Simulation summary

With DFT-PBEsol, we obtain for CaFe$_{2}$Si$_{2}$ (I4/mmm) ([100] axis strained uniaxially by -2%) a net magnetic moment μ of 0.30 μ_B/atom. Calculations on Ge2O3 (R-3) with DFT-HSE06 yield a computed VBM–CBM gap of 3.89 eV. Calculations on SrZrSi2O7 (C2) with DFT-PBEsol yield a lowest optical phonon frequency at Γ (imaginary shown as negative) of 54.17 cm⁻¹, an average high-frequency dielectric constant of 3.431 and a n$_{∞}$ (orientational average) of 1.852. With DFT-PBEsol, we obtain for C$_{3}$Mo$_{2}$Nb$_{3}$Ti (R3) a V/N of 13.1 Å³/atom.